Calculated properties

According to DFT-r2SCAN, the (10-10) surface of HfRe2 (P63/mmc) (4.5 Å film) has a N(E) within ~0.2 eV of E_F of 1.352 states/eV per atom.
At the DFT-r2SCAN level, the (110) facet of ZrSi2-type hafnium disilicide (14.3 Å film) shows a N(E) within ~0.2 eV of E_F of 0.299 states/eV per atom.
At the DFT-PBEsol level, Co3Mo (#221) shows a N(E) within ~0.2 eV of E_F of 0.865 states/eV per atom, an avg. Fermi velocity v_F of 2.388 10⁵ m/s, a spin polarization ratio near the Fermi energy of -2.42 % and a maximum local spin moment of 0.207 μ_B.
At the DFT-r2SCAN level, In3Ni2 (#164) shows a N(E) within ~0.2 eV of E_F of 0.299 states/eV per atom.
At the PW91 level, the (100) facet of GeLaPt2Si (#129) (8.7 Å film) shows a N(E) within ~0.2 eV of E_F of 0.364 states/eV per atom.
According to DFT-PBEsol, the (11-20) facet of Au2Ba (#191) (12.0 Å film) (remark: doubtful) has a N(E) within ~0.2 eV of E_F of 0.270 states/eV per atom.
According to DFT-PBE, vanadium dioxide(R) has a N(E) within ~0.2 eV of E_F of 0.509 states/eV per atom, a spin polarization ratio near the Fermi energy of 96.34 % and a maximum local spin moment of 0.833 μ_B.
According to DFT-r2SCAN, Co2Ni (#164) has a N(E) within ~0.2 eV of E_F of 0.818 states/eV per atom, an avg. Fermi velocity v_F of 3.734 10⁵ m/s, a spin polarization ratio near the Fermi energy of -68.41 % and a maximum local spin moment of 1.825 μ_B.
At the DFT-PBE level, a slab model of the (11-20) surface of calcium disilicide (about 12 Å thick, with La for the outermost Ca) shows a N(E) within ~0.2 eV of E_F of 0.269 states/eV per atom.
According to RPBE, the (101) facet of As2Ni2Sr (#139) (11.4 Å film) has a N(E) within ~0.2 eV of E_F of 0.625 states/eV per atom.
According to DFT-r2SCAN, CdHf4Pt (#12) has a N(E) within ~0.2 eV of E_F of 0.547 states/eV per atom.
At the DFT-r2SCAN level, the (001) facet of orthorhombic rhodium germanide (13.0 Å film) shows a N(E) within ~0.2 eV of E_F of 0.453 states/eV per atom.
At the r2SCAN+D3(BJ) level, beta-LiAl (Fd-3m) shows a N(E) within ~0.2 eV of E_F of 0.132 states/eV per atom.
According to DFT-r2SCAN, a slab model of the (010) surface of CoCuSi2 (about 11 Å thick (on the ordered crystal's own axes), with Au for the outermost Cu) has a N(E) within ~0.2 eV of E_F of 0.501 states/eV per atom.
At the DFT-PBE level, a nanosheet of germanium diselenide (#164) (4 layers) shows a N(E) within ~0.2 eV of E_F of 0.277 states/eV per atom.
At the WC level, the (100) surface of MoNi3 (Pmmn) (4.2 Å film) shows a N(E) within ~0.2 eV of E_F of 0.886 states/eV per atom.
At the revPBE level, Ge2NiRu (#4) (remark: doubtful) shows a N(E) within ~0.2 eV of E_F of 0.195 states/eV per atom.
At the DFT-PBE level, CSi5 (#44) shows a N(E) within ~0.2 eV of E_F of 0.071 states/eV per atom.
At the DFT-PBEsol level, NiPdSi2 (#31) shows a N(E) within ~0.2 eV of E_F of 0.291 states/eV per atom.
At the DFT-PBE level, the (110) facet of GeSiW (#107) (18.4 Å film) shows a N(E) within ~0.2 eV of E_F of 0.482 states/eV per atom.
At the DFT-r2SCAN level, the (001) facet of pyrite-type silicon diphosphide (5.7 Å film) shows a N(E) within ~0.2 eV of E_F of 0.081 states/eV per atom.
At the WC level, the (100) surface of FeB-type TiSi (Pnma) (12.9 Å film) shows a N(E) within ~0.2 eV of E_F of 0.507 states/eV per atom.
At the r2SCAN+D3(BJ) level, the (10-10) facet of Al3Ba3Ge2Si (#155) (6.6 Å film) shows a N(E) within ~0.2 eV of E_F of 0.360 states/eV per atom.
At the DFT-PBE level, the (10-11) surface of Ni3S2 (R32) (12.0 Å film) shows a N(E) within ~0.2 eV of E_F of 0.494 states/eV per atom.